Computed values

We ran HSE on a Ti atom occupying a vanadium lattice site in trigonal VTa4NbC6 [P3m1, No. 156] (1 in 4) and found that its substitutional energy is -1.39 eV.